[hybrid DFT (HSE06)] rhombohedral BaMg4Sb2Sn in No. 166: theoretical min. direct gap = 1.45 eV, crystal density = 4.14 g/cm3, ΔE vs. competing phases = -2 meV per atom
[hybrid DFT (HSE06)] triclinic Be4O7Se in No. 1: theoretical min. direct gap = 5.70 eV, theoretical fundamental gap including spin–orbit effects = 5.70 eV
[hybrid DFT (HSE06)] rhombohedral GaSiTe in No. 166: theoretical min. direct gap = 1.50 eV
[HSEsol] BaPbHf2S6 in P21/m: theoretical min. direct gap = 1.79 eV, crystal density = 6.39 g/cm3
[hybrid DFT (HSE06)] tetragonal LaMg2N4Nb in No. 121: theoretical min. direct gap = 3.81 eV, theoretical fundamental gap including spin–orbit effects = 3.65 eV
[hybrid DFT (HSE06)] monoclinic PbSe3 in No. 11: theoretical min. direct gap = 0.54 eV, theoretical fundamental gap including spin–orbit effects = 0.41 eV
[hybrid DFT (HSE06)] monoclinic ordered AgIn0.5Al0.5Te2 in No. 7: theoretical min. direct gap = 1.53 eV
[hybrid DFT (HSE06)] rhombohedral Co3CrO6 in No. 146: theoretical min. direct gap = 3.20 eV
[hybrid DFT (HSE06)] LiGa3N3H in P3m1: theoretical min. direct gap = 3.40 eV, crystal density = 4.94 g/cm3, ΔE vs. competing phases = 43 meV per atom
[hybrid DFT (HSE06)] trigonal Mg2O9Ta2V2 in No. 165: theoretical min. direct gap = 2.48 eV, theoretical fundamental gap including spin–orbit effects = 2.39 eV
[r²SCAN+rVV10] trigonal AlCOSc in No. 164: theoretical min. direct gap = 2.02 eV
[HSEsol] monoclinic AgAuI2 in No. 15: theoretical min. direct gap = 3.09 eV, theoretical fundamental gap including spin–orbit effects = 2.59 eV, crystal density = 7.11 g/cm3, ΔE vs. competing phases = 47 meV per atom